[GGA-PBEsol] SrTiO₃ (P4mm): ΔH_f = -3.28 eV per atom; vs measured: SrTiO3 (cubic, Pm-3m): formation enthalpy -1670.7 kJ/mol, or -3.4631 eV/atom (298 K)
[r²SCAN] Sr2HfSnO6 (P4/m) (remark: doubtful: it includes the strain energy of another functional's geometry): ΔH_f = -3.15 eV per atom
[GGA-PBEsol] LuYOsCu (F4̄3m) (remark: doubtful): ΔH_f = -0.28 eV per atom
[revTPSS] TaTiC₂ (P6̄m2) (remark: doubtful: it includes the strain energy of another functional's geometry): ΔH_f = -0.20 eV per atom
[r2SCAN+rVV10] corundum-type Ti₂O₃ (remark: doubtful: it includes the strain energy of another functional's geometry): ΔH_f = -3.24 eV per atom; vs measured: formation enthalpy -3.1526 eV/atom (β, 298 K)
[GGA-PBE] Ti₂AlRuO₆ (R3): ΔH_f = -2.43 eV per atom
[MACE-MPA-0+D3(BJ) (machine-learned potential)] ScAlO₃ (I4/mcm): ΔH_f = -3.33 eV per atom
[r²SCAN] NbAl₅ (P6₃22): ΔH_f = -0.24 eV per atom
[PW91] Ba₂PbSnO₆ (Fm3̄m): ΔH_f = -1.94 eV per atom
[LDA] Be2YNbSi2 (P-3m1) (remark: doubtful: it includes the strain energy of another functional's geometry): ΔH_f = -0.60 eV per atom
[PET-OMat-S (machine-learned potential)] CaMgSeTe (R3m): ΔH_f = -1.39 eV per atom
[MS2] Cs₂Na₂PBr (P4mm) (remark: doubtful: it includes the strain energy of another functional's geometry): ΔH_f = -0.83 eV per atom
[r2SCAN+D3(BJ)] tetragonal LaOBiS₂: ΔH_f = -2.03 eV per atom
[r²SCAN] SrRuO₃ (Imma) (remark: doubtful: it includes the strain energy of another functional's geometry): ΔH_f = -2.05 eV per atom
[MACE-MPA-0 (machine-learned potential)] FeNiB (Fmmm): ΔH_f = -0.25 eV per atom
[rev-vdW-DF2] NbNi₄Sn (F4̄3m) (remark: doubtful: it includes the strain energy of another functional's geometry): ΔH_f = -0.18 eV per atom
[GGA-PBEsol] HfSiC₂ (P3m1): ΔH_f = -0.10 eV per atom
[optB88-vdW] WReS₂Se₂ (P6̄m2): ΔH_f = -0.50 eV per atom
[MACE-MPA-0+D3(BJ) (machine-learned potential)] RbLiTa2O6 (Amm2): ΔH_f = -2.79 eV per atom
[GGA-PBE] Li₇Ag₂N₃ (R3̄m): ΔH_f = -0.26 eV per atom
[LDA] Ba₂FeVO₆ (Pmm2) (remark: doubtful: it includes the strain energy of another functional's geometry): ΔH_f = -2.88 eV per atom
[optB88-vdW] Na₂CuO₂ (Immm) (remark: doubtful: it includes the strain energy of another functional's geometry): ΔH_f = -1.27 eV per atom
[GGA-PBEsol] ZrTa (P-3m1): ΔH_f = 0.25 eV per atom
[GGA-PBEsol] In5ScN6 (P31m): ΔH_f = -0.28 eV per atom
[PET-OMAD-S (machine-learned potential)] AgSbTeSe (R3m): ΔH_f = -0.13 eV per atom
[r²SCAN] Mg5SSe2Te2 (Imm2): ΔH_f = -1.31 eV per atom
[GGA-PBE] Cd3Sb2 (Pn-3m): ΔH_f = 0.17 eV per atom; vs measured: Cd3Sb2 (phase not stated): formation enthalpy -4 kcal/mol, or -0.0347 eV/atom
[GGA-PBE] Sn2STe (P4/mmm): ΔH_f = -0.27 eV per atom
[PBE+D3] InGaSSe (P-6m2) (remark: doubtful: it includes the strain energy of another functional's geometry): ΔH_f = -0.59 eV per atom
[r²SCAN] BaLa2HfO6 (P4/mmm) (remark: doubtful: it includes the strain energy of another functional's geometry): ΔH_f = -2.60 eV per atom
[GGA-PBE] Pt₂ZnAg (P4/mmm): ΔH_f = -0.22 eV per atom
[RPBE] Mn₃Fe₄Co (C2/m) (remark: doubtful: it includes the strain energy of another functional's geometry): ΔH_f = 0.10 eV per atom